{"formula": "InGaZnO4 (amorphous, quench rate = 270 K/ps)", "case": "O vacancy holding one H (charge 0; as H on metal; the missing O was bonded to 1 In, 1 Ga and 2 Zn; nearest metals Ga at 1.8 Å, Zn at 1.9 Å, Zn at 2.2 Å, In at 2.4 Å and Zn at 3.4 Å)", "xc": "HSE06 on r2SCAN geometries", "remark": "not checked against measurements; a learned potential made the glass; it may ionize in a larger cell; this form is never the stable one in HSE06", "overall ESR hyperfine broadening from In, Ga and H nuclei (standard deviation σ) [mT]": 161.3, "standard deviation of the full EPR spectrum due to In, Ga and H hyperfine splittings excluding the largest-contributing nucleus [mT]": 55.6, "spin-density participation ratio normalised to a cell of about 170 atoms": 0.055}